At the r2SCAN shifted to the HSE06 gap level, BiLiRbF6 (No. 163) shows a birefringence Δn at long wavelengths of 0.120, an optical birefringence at 589 nm of 0.157 and a direct absorption onset at α = 1 μm⁻¹ of 1.60 eV.